With r2SCAN+rVV10, we obtain for Co$_{2}$PtS$_{3}$ [P-4m2, #115] a density of 6.38 g/cm³, an energy above competing phases of 24 meV/atom and a cohesive energy of 4.71 eV/atom. With DFT-r2SCAN, we obtain for SrNiIn$_{2}$ [Cmcm, #63] a bulk modulus of 52 GPa. With rev-vdW-DF2, we obtain for ditellurium bromide [P-1, #2] a density of 5.31 g/cm³ and an energy above competing phases of 117 meV/atom. Experiment gives Te2Br (Pnma) a density of 5.61 g/cm³ (single crystal, observed density, direct density measurement). Calculations on GdNiGe [Pnma, #62] with DFT-r2SCAN yield a formation energy of -0.76 eV/atom. With r2SCAN+D4, we obtain for N$_{2}$S$_{6}$O$_{4}$ [P1, #1] a formation energy of -0.24 eV/atom. Calculations on Li2ZnCl4 [Fd-3m] with DFT-PBE yield a density of 2.59 g/cm³, an energy above competing phases of 21 meV/atom and a cohesive energy of 3.00 eV/atom. Calculations on NaBaSb [P63/mmc] with DFT-r2SCAN yield a formation energy of -1.03 eV/atom. Calculations on LiOH·2H$_{2}$O [P1, #1] with r2SCAN+D4 yield a formation energy of -1.25 eV/atom. Calculations on SrUV2O6 [Pmn21] with DFT-r2SCAN yield a magnetic moment of 0.00 μB/atom. With DFT-r2SCAN, we obtain for sodium metaborate [R-3m, #166] a density of 2.06 g/cm³ and a cohesive energy of 5.51 eV/atom. In the lab, NaBO2 (R-3c) shows a density of 2464 kg/m³, or 2.464 g/cm³ (298 K). With DFT-r2SCAN, we obtain for Cu$_{2}$(SO$_{4}$)$_{3}$ [R-3, #148] a magnetic moment of 0.24 μB/atom. With DFT-r2SCAN, we obtain for Ba2Nb3O9 [P4/mmm] a density of 5.86 g/cm³, a cohesive energy of 6.57 eV/atom and a states at Fermi level of 0.24 per eV per atom.